orthorhombic TaCuAl (space group Amm2, #38), neutral vacancy on the aluminum sublattice (V_Al) (next to 2 Al, 4 Cu and 6 Ta), relative to the pure elements, supercell of 36 atoms
functional: DFT-PBEsol
formation energy: 3.22 eV

Pb3Si2C3, neutral C vacancy (site 1 of 3) in a sheet, 32-atom cell
functional: DFT-PBEsol
remark: doubtful
work function: 4.16 eV

monoclinic BiSbTe₃ (space group P2/m, #10), ultrathin sheet, 1 layer thick
functional: PBE+D4
formation energy: -0.11 eV per atom

monoclinic HfGeSiN₄ (space group Cc, #9)
functional: DFT-PBEsol
remark: doubtful
formation energy: -0.89 eV per atom

hexagonal HfReS₂Se₂ (space group P6̄m2, #187), bromine incorporated on the selenium sublattice (Br_Se), biaxially strained by +2.4% in the ordered crystal's own (0001) plane, 1 out of 8
functional: rev-vdW-DF2
substitution energy: -0.63 eV

tetragonal ordered MgSn₀.₅Si₀.₅N₂ (space group I4̄, #82)
functional: PET-MAD-S 1.6+D3(BJ) (machine-learned potential)
bulk modulus: 154 GPa

rhombohedral AuAgIn (space group R3m, #160)
functional: MACE-MPA-0 (machine-learned potential)
elastic constant C44: 21.04 GPa
Poisson's ratio (Hill average): 0.416
longitudinal speed of sound in a polycrystal: 2.607 km/s
transverse speed of sound in a polycrystal: 0.988 km/s
elastic Debye temperature: 122.4 K

(112̄0)-oriented trigonal CaCd₂As₂ surface (space group P3̄m1, #164), 8.9-Å-thick slab
functional: BLYP
ionization energy: 4.05 eV

(001)-oriented cubic Fe surface (space group Fd3̄m, #227), 7.7-Å-thick slab
functional: DFT-PBE
magnetic moment: 2.52 μB per atom

TiSe₂, ultrathin sheet
functional: PBE+SOC
density of states within about 0.4 eV of the Fermi level: 0.282 states/eV per atom

(112̄0)-oriented rhombohedral Hf₂Zr₂C₃N surface (space group R3̄m, #166), 6.5-Å-thick slab
functional: r²SCAN+rVV10
work function: 3.20 eV

MoGeSi (space group I4mm)
functional: DFT-PBEsol
formation energy: -0.40 eV per atom